{"formula": "vacancy-ordered double perovskite Cs₂ZrCl₆(111) grown on trigonal SrMg₂As₂(0001)", "xc": "r2SCAN+rVV10", "work of separation W_sep [J/m^2]": 0.319, "shortest distance across the interface [Å]": 2.81, "interfacial dipole [eV]": -0.852}
{"formula": "rhombohedral RbLuO₂(0001) on top of fluorite ThO₂(111)", "xc": "r2SCAN+rVV10 with HSE06 band edges", "hole barrier from RbLuO₂ into ThO₂ [eV]": 4.41, "electron barrier from ThO₂ into RbLuO₂ [eV]": 3.54}